First-principles data

We ran DFT-r2SCAN on BaSn2 in P-3m1 and found that its plasmonic quality factor −ε1/ε2 at 250 nm is 0.82, its optical reflectivity at a wavelength of 250 nm is 60 % and its light transmittance τv of a layer of thickness 10 nm under daylight illumination is 21 %.
We ran DFT-r2SCAN on Bi2Te in P-3m1 and found that its plasmonic quality factor −ε1/ε2 at 250 nm is 1.30, its optical reflectivity at a wavelength of 250 nm is 61 %, its light transmittance τv of a layer of thickness 10 nm under daylight illumination is 8 % and its reflectance contrast between polarisations at 250 nm is 4 points.